r2SCAN on HSE06 geometries predicts that N at the O position neighboring an In vacancy in indium gallium zinc oxide (P2/m, #10) (Ga and Zn ordered in rows, charge -1, spin 1/2, on the In site with 6 O at a mean 2.19 Å and the O site with 1 Ga and 3 In at a mean 2.15 Å, about C1 symmetry, nucleus: O with 2 Ga at 1.88 to 1.95 Å and 2 Zn at 2.00 to 2.25 Å, 2.72 Å from the atom with the most spin) (remark: this charge is never the stable one) has a ¹⁷O NQCC of 4.39 MHz and an atomic spin population (Voronoi partitioning) of 0.028 electrons.